Computed values

At the DFT-HSE06 level, Ni on Si's site near the interface of pseudomorphic Si0.75Ge0.25 on Si(001) (in Si$_{0.75}$Ge$_{0.25}$, 2.1 Å from interface 1, bonded to 4 Si atoms) (remark: one site in one model) shows a trap energy E$_T$ − E$_v$ in Si$_{0.75}$Ge$_{0.25}$ band-edge reference, vertical transition 0 → -1 of 0.57 eV, a Franck-Condon relaxation energy in charge state -1 after the vertical transition from 0 of 0.16 eV, a trap energy E$_T$ − E$_v$ in Si$_{0.75}$Ge$_{0.25}$ band-edge reference, vertical transition -1 → 0 of 0.23 eV, a Franck-Condon relaxation energy in charge state 0 after the vertical transition from -1 of 0.17 eV and a configuration-coordinate difference ΔQ between the 0 and -1 charge states of 2.8 amu^½ Å.